| compound | symmetry | system | functional | remark | result |
|---|---|---|---|---|---|
| free pair of neutral lutetium and osmium atoms | - | most stable electronic state found, E = 0 for the dissociated atoms | scalar-relativistic ωB97M-V | not checked against measurements; lacks spin-orbit coupling, which matters here | V(r = 1.8 Å) 1.551 eV; V(r = 2 Å) -1.566 eV |
| aqueous conversion of [Y(HO2)2(OH)(H2O)3] (distorted dodecahedral, singlet, ligand bound by 2 O and 2 OH, protonated at coordinated O ×2) to [Y(HO2)2(OH)(H2O)4] (dodecahedral, singlet, ligand bound by 2 O and 1 OH, protonated at O and coordinated O) | - | balanced by liquid water; ligand, in any protonation state: peroxide | ωB97M-V/SMD//B3LYP-D4 with no outer waters | not checked against measurements | change in standard Gibbs free energy at 25 °C 15.3 kJ/mol |
| Sr₂Nb₅O₉ | No. 123 | after r2SCAN structural relaxation | r²SCAN + spin-orbit coupling + Boltzmann transport with a constant mean free path | the same calculation in r2SCAN missed its lab check; so anisotropic that a polycrystal's value can lie far from the mean | apparent Hall density at T = 295 K based on the magnitude of the average RH 1.92 ×10²² cm⁻³; μH/λ at 295 K (mean free path λ in nm) 1.09 cm2/V·s |
| adsorbed SiF₄ on the clean p(2×2)-reconstructed Si₀.₅Ge₀.₅(100) surface with buckled dimers | - | coverage 0.82 per nm², reacted: split into SiF3 (on Ge) and F (on Si), 1 Si-F bond opened | RPBE-D3//r²SCAN+rVV10 | the same calculation in r2SCAN+rVV10 missed its lab check; one random arrangement of the alloy; other products may be lower | reaction energy for chemisorption from the gas, with reaction at the surface (negative = exothermic) -1.17 eV |
| Ru | P63/mmc | cleavage through a sheet of Ti on Ru sites in the (0001) plane, 3.95 Ti per nm² or 1 per 4 primitive cells of the plane, neutral cell, cut between atomic planes 2.13 Å apart | r2SCAN | - | decohesion energy without relaxation at a separation of 2.2 Å beyond the equilibrium interplanar spacing 5.256 J m⁻²; unrelaxed cleavage energy at full separation 5.790 J m⁻² |
| InGaZnO₄ | No. 10 | oxygen self-interstitial adjacent to an aluminum atom occupying a gallium lattice site, Ga and Zn ordered in rows, charge 0, on the O site with 1 Ga at 1.94 Å and 3 In at 2.21 to 2.23 Å, atom: Al with 5 O at 1.83 to 1.90 Å, part of the defect | HSE06 ΔSCF on r²SCAN geometries | such values missed their lab check, which had only other elements | ΔEB(Al 2p) relative to Al_Ga (q = 0) -0.08 eV |
| adsorbed TaCl₅ on clean CoSi₂(111) with a Si–Co–Si triple layer as the outermost layer | - | intact molecule, surface coverage 0.91 nm^-2 | rev-vdW-DF2 | not checked against measurements; at best metastable, as a reacted form is lower in r2SCAN+rVV10 | adsorption energy E_ads (negative = exothermic) -1.25 eV |
| rutile SnO₂ | - | diffusion of interstitial gallium, path: the lowest for long-range travel along one line, charge +3 | PBEsol | not checked against measurements | Em 0.12 eV; activation volume for migration (positive when the barrier increases with pressure) 2.1 Å^3; rate of change of the diffusion barrier with equibiaxial tensile strain in the (001) plane -16 meV/%; change in migration barrier per unit tensile strain, uniaxial stress along [100] -3 meV/% |